Computed values

At the hybrid DFT (HSE06) level, Ag<sub>2</sub>BaGeSSe<sub>3</sub> (P1) (+2% uniaxial strain parallel to [100]) shows a longest distance from S to its first shell of neighbours of 2.862 Å and a mean transverse strain of -0.480 %.

According to DFT (PBEsol), BaSc2O2 (I4/mmm) has a density of states within about 0.2 eV of the Fermi level of 0.583 states/eV per atom, a shear modulus (Hill average) of 22.35 GPa, a Young's modulus (Hill average) of 56.03 GPa, an elastic constant C11 of 98.68 GPa, an elastic constant C12 of 12.11 GPa and an elastic constant C13 of 22.41 GPa.